First-principles data

Ga2AlP3 in P3m1; PBEsol; lattice constant a 3.853 Å; lattice constant c 9.436 Å; density 3.550 g/cm³; mean distance to the nearest neighbour 2.357 Å; shortest distance between two atoms 2.353 Å
WSTe in R3m, two-dimensional crystal, 3 ML; PBE+D3(BJ); mean distance to the nearest neighbour 2.524 Å; height between the outermost atoms 16.25 Å; mean spacing of the layers 6.422 Å
SiO2 in C2221; PBE+D3(BJ) (remark: doubtful: it includes the strain energy of another functional's geometry); energy of formation -2.69 eV per atom [expt.: SiO2 (alpha, P3121): formation enthalpy = -910.94 kJ/mol (298 K)]
wurtzite GaP in P63mc, neutral P-on-Ga antisite, under -1.5% of biaxial strain in the (0001) plane, 36-atom cell; LDA; calculated gap between filled and empty levels 0.191 eV